formula	case	functional	remark	standard deviation over sites of the formation energy (charge +2) [eV]
missing oxygen atom in a low-density amorphous InGaZnO₄ network of 5.53 g/cm³	E_F at the CBM, referenced to ½O₂	HSE	a learned potential made the glass; not checked against measurements	0.62